Computed values

A Ga atom (neighbours O at 1.85, 1.85 and 1.85 Å; H at 1.59 Å; nearest metal Ga at 2.96 Å; 1.59 Å from the defect) at interstitial H (charge -1; as H on metal; nearest metals Ga at 1.6 Å, In at 2.3 Å, Ga at 3.0 Å, In at 3.1 Å and Ga at 3.2 Å) in amorphous In-Ga mixed oxide with a molar In-to-Ga ratio of 1:5 was studied in LAK ΔSCF on r²SCAN geometries (remark: not checked against measurements; a learned potential made the glass; usually not the lowest form at this charge; without the cell's charged background, about 0.2 eV higher per unit of positive charge), where its Ga 2p BE shift vs. mean Ga BE of the defect-free film equals -0.23 eV. Within HSE06 ΔSCF, a Ga atom (bonded to 3 N at 1.98 to 2.06 Å and 1 Ga at 2.61 Å; 1.8 Å from the defect's centre; 6.1 Å into the GaN from the interface at the Ga face (0001) of GaN) at an N vacancy (charge -1; 6.0 Å into the GaN from the interface at the N face (000-1) of GaN) in a stack of Si₃N₄ on polar-face GaN (remark: atoms' shifts narrowly missed their lab check; one small model of the interface) is found to have a Ga 2p core-level shift relative to the same atom in the defect-free structure of -0.93 eV. A Ga atom (neighbours O at 1.84, 1.85 and 1.85 Å; H at 1.61 Å; nearest metal Ga at 3.08 Å; 1.61 Å from the defect) at an O vacancy holding two H (charge 0; as two H on metals; the missing O was bonded to 1 In and 2 Ga; nearest metals Ga at 1.8 Å, In at 2.2 Å, Ga at 2.4 Å, Ga at 3.4 Å and Ga at 3.8 Å) in a-In–Ga–Zn–O with cation ratio In:Ga:Zn = 2:3:1 was studied in LAK ΔSCF on r²SCAN geometries (remark: not checked against measurements; a learned potential made the glass), where its Ga 2p BE shift vs. mean Ga BE of the defect-free film equals -0.22 eV. The nearest metal to an H on metal at an O vacancy holding two H (charge +2) in a-In–Ga–Zn–O with cation ratio In:Ga:Zn = 1:2:1 was studied in LAK ΔSCF on r²SCAN geometries (remark: not checked against measurements; a learned potential made the glass; without the cell's charged background, about 0.2 eV higher per unit of positive charge; some sites include a lasting rearrangement of the glass), where its average Ga 2p binding energy shift for 4 sites occupied by Ga, with respect to the Ga average in the defect-free film equals 0.03 eV, its lowest Ga 2p chemical shift from the mean gallium binding energy in the defect-free film (4 sites where the atom is gallium) equals -0.19 eV and its highest Ga 2p core-level shift among 4 Ga sites, relative to the mean Ga 2p binding energy of the defect-free film equals 0.17 eV. A Ga atom (bonded to 2 O at 1.87 to 2.07 Å and 2 N at 1.96 to 1.97 Å; 2.6 Å from the defect's centre; 0.5 Å into the GaN from the interface at the Ga face (0001) of GaN) at an N vacancy with added 2 F (charge +1; 1.1 Å into the GaN from the interface at the Ga face (0001) of GaN) in a stack of GaN(0001)–Al₂O₃ interface structure was studied in PBEsol ΔSCF on HSE06 geometries (remark: atoms' shifts narrowly missed their lab check; one small model of the interface; the glass has partly ordered; includes a wider rearrangement of the stack), where its Ga 2p core-level shift relative to the same atom in the defect-free structure equals 0.66 eV, its initial-state component of the Ga 2p CLS vs. the same atom in the defect-free cell equals 0.56 eV and its final-state term of ΔEB(Ga 2p) relative to the same atom in the defect-free model equals 0.10 eV. Within HSE06 ΔSCF, a Ga atom (bonded to 2 O at 1.84 to 1.85 Å and 2 As at 2.42 to 2.46 Å; 1.9 Å from the defect's centre; 0.9 Å into the In0.5Ga0.5As from the interface) at an O vacancy (charge +2; at the interface) in a stack of Al₂O₃/In₀.₅Ga₀.₅As(001) stack (cation-terminated substrate) (remark: atoms' shifts narrowly missed their lab check; one small model of the interface; the alloy is an ordered stand-in) is found to have a Ga 2p core-level shift relative to the same atom in the defect-free structure of 0.45 eV. A Ga atom (with a share of the trapped electrons; neighbours O at 1.86, 1.88 and 1.96 Å; nearest metal Ga at 2.46 Å; 1.48 Å from the defect) at an O vacancy (charge 0; the missing O was bonded to 3 Ga; nearest metals Ga at 1.5 Å, Ga at 1.9 Å, Ga at 2.2 Å, Ga at 3.1 Å and Zn at 3.4 Å) in amorphous Ga-Zn mixed oxide with a molar Ga-to-Zn ratio of 2:1 was studied in HSE06 ΔSCF on r²SCAN geometries (remark: not checked against measurements; a learned potential made the glass; includes a lasting rearrangement of the glass), where its Ga 2p BE shift vs. mean Ga BE of the defect-free film equals -0.43 eV. The nearest metal to an H on metal at an O vacancy holding two H (charge 0) in amorphous Ga-Zn oxide (Ga:Zn = 1:5) was studied in LAK ΔSCF on r²SCAN geometries (remark: not checked against measurements; a learned potential made the glass; most sites include a lasting rearrangement of the glass), where its average Ga 2p binding energy shift for 6 sites occupied by Ga, with respect to the Ga average in the defect-free film equals 0.07 eV, its lowest Ga 2p chemical shift from the mean gallium binding energy in the defect-free film (6 sites where the atom is gallium) equals -0.13 eV, its highest Ga 2p core-level shift among 6 Ga sites, relative to the mean Ga 2p binding energy of the defect-free film equals 0.42 eV, its 1-standard-deviation spread of the Ga 2p XPS chemical shift over the 6 sites at which that atom is gallium equals 0.21 eV, its average Zn 2p binding energy shift for 10 sites occupied by Zn, with respect to the Zn average in the defect-free film equals 0.28 eV and its lowest Zn 2p chemical shift from the mean zinc binding energy in the defect-free film (10 sites where the atom is zinc) equals -0.12 eV. A Ga atom (neighbours O at 1.85, 1.85 and 1.89 Å; H at 1.65 Å; nearest metal In at 3.33 Å; 1.65 Å from the defect) at an O vacancy with one H 3.7 Å away (charge -1; as H on metal; the missing O was bonded to 2 In and 1 Ga; the metals nearest to the vacant site are In at 2.0 Å, In at 2.0 Å, In at 3.4 Å, In at 3.4 Å and In at 3.5 Å) in amorphous In-Ga mixed oxide with a molar In-to-Ga ratio of 3:1 was studied in LAK ΔSCF on r²SCAN geometries (remark: not checked against measurements; a learned potential made the glass; metals trap two of the electrons, and in HSE06 such forms are almost never as stable as charge +1; without the cell's charged background, about 0.2 eV higher per unit of positive charge), where its Ga 2p BE shift vs. mean Ga BE of the defect-free film equals -0.01 eV. A Ga atom (with a share of the trapped electrons; neighbours O at 1.88, 1.95 and 1.95 Å; nearest metal In at 3.01 Å; 1.35 Å from the defect) at an O vacancy (charge 0; the missing O was bonded to 1 In and 2 Ga; nearest metals Ga at 1.3 Å, In at 1.9 Å, Ga at 2.0 Å, Zn at 3.3 Å and Ga at 3.4 Å) in a-In–Ga–Zn–O with cation ratio In:Ga:Zn = 1:4:1 was studied in HSE06 ΔSCF on r²SCAN geometries (remark: not checked against measurements; a learned potential made the glass), where its Ga 2p BE shift vs. mean Ga BE of the defect-free film equals -0.44 eV. Within HSE06 ΔSCF on r²SCAN geometries, a Ga atom (with a share of the trapped electrons; neighbours O at 1.87, 1.87 and 1.93 Å; nearest metal In at 2.65 Å; 3.41 Å from the defect) at interstitial H (charge -1; as a hydroxyl; nearest metals Ga at 2.4 Å, In at 2.5 Å, In at 2.6 Å, Ga at 2.9 Å and In at 3.1 Å) in a-In–Ga–Zn–O with cation ratio In:Ga:Zn = 3:1:1 (remark: not checked against measurements; a learned potential made the glass; it may ionize in a larger cell; metals trap two of the electrons, and in HSE06 such forms are almost never as stable as charge +1; includes a lasting rearrangement of the glass; without the cell's charged background, about 0.2 eV higher per unit of positive charge) is found to have a Ga 2p BE shift vs. mean Ga BE of the defect-free film of -0.77 eV. A Ga atom (neighbours O at 1.84, 1.86 and 1.89 Å; H at 1.53 Å; nearest metal Zn at 2.85 Å; 1.53 Å from the defect) at an O vacancy with one H 3.9 Å away (charge -1; as H on metal; the missing O was bonded to 2 In and 1 Ga; the metals nearest to the vacant site are In at 1.6 Å, In at 2.0 Å, In at 2.9 Å, In at 3.5 Å and Ga at 3.5 Å) in amorphous InGaZnO4 of low density (5.24 g/cm³) was studied in LAK ΔSCF on r²SCAN geometries (remark: not checked against measurements; a learned potential made the glass; metals trap two of the electrons, and in HSE06 such forms are almost never as stable as charge +1; without the cell's charged background, about 0.2 eV higher per unit of positive charge), where its Ga 2p BE shift vs. mean Ga BE of the defect-free film equals 0.34 eV. Within r²SCAN ΔSCF, a Ga atom (with a share of the trapped electrons; neighbours O at 1.83, 1.86 and 1.91 Å; nearest metal In at 2.64 Å; 3.37 Å from the defect) at interstitial H (charge -1; as a hydroxyl; nearest metals In at 2.6 Å, In at 2.8 Å, In at 2.8 Å, In at 2.8 Å and Ga at 2.8 Å) in amorphous In-Ga mixed oxide with a molar In-to-Ga ratio of 2:1 (remark: not checked against measurements; a learned potential made the glass; metals trap two of the electrons, and in HSE06 such forms are almost never as stable as charge +1; includes a lasting rearrangement of the glass; without the cell's charged background, about 0.2 eV higher per unit of positive charge) is found to have a Ga 2p BE shift vs. mean Ga BE of the defect-free film of -0.18 eV. Within HSE06 ΔSCF on r²SCAN geometries, the Ga-Cl pair (Ga_{Al}–Cl_{O}) in alpha-alumina (charge -1, atom: Ga with 3 O at 2.04 to 2.16 Å and 1 Cl at 2.55 Å, part of the defect) (remark: such values missed their lab check, which had only other elements) is found to have a Ga 2p core-level binding energy shift relative to substitutional Ga on the Al site in charge state 0 of -2.52 eV. A Ga atom (neighbours O at 1.85, 1.87, 1.93 and 2.02 Å; H at 1.72 Å; nearest metal Ga at 2.89 Å; 1.72 Å from the defect) at interstitial H (charge -1; as H on metal; nearest metals Ga at 1.7 Å, In at 1.9 Å, Ga at 3.0 Å, Ga at 3.3 Å and In at 3.3 Å) in amorphous In-Ga oxide (In:Ga = 1:2) was studied in r²SCAN ΔSCF (remark: not checked against measurements; a learned potential made the glass; usually not the lowest form at this charge; without the cell's charged background, about 0.2 eV higher per unit of positive charge), where its Ga 2p BE shift vs. mean Ga BE of the defect-free film equals -0.05 eV. A Ga atom (neighbours O at 1.85, 1.85 and 1.85 Å; H at 1.62 Å; nearest metal In at 2.98 Å; 1.62 Å from the defect) at an O vacancy holding one H (charge +1; as H on metal; the missing O was bonded to 2 Ga and 1 Zn; nearest metals Ga at 1.7 Å, Zn at 2.1 Å, Ga at 2.4 Å, Zn at 3.5 Å and Zn at 3.6 Å) in a-In–Ga–Zn–O with cation ratio In:Ga:Zn = 1:1:2 was studied in LAK ΔSCF on r²SCAN geometries (remark: not checked against measurements; a learned potential made the glass; without the cell's charged background, about 0.2 eV higher per unit of positive charge), where its Ga 2p BE shift vs. mean Ga BE of the defect-free film equals 0.47 eV.